First-principles data

Formula & Space group & Case & Theory & Surface energy γ [J/m^2] \\
\hline
wilkmanite (Ni$_{3}$Se$_{4}$) & C2/m, #12 & (0 0 1) surface, film thickness 5.3 Å & SevenNet-l3i5 (machine-learned potential) & 0.63 \\
LiNbO3-type MgSiO$_{3}$(11-20) & - & film thickness 7.3 Å & PBEsol & 1.28 \\